First-principles data

KYHf2O6 (space group Amm2) by SCAN -> computed E<sub>g</sub> 4.50 eV
Al4P2AsSb (space group R3m) by PBE -> computed direct band gap 0.611 eV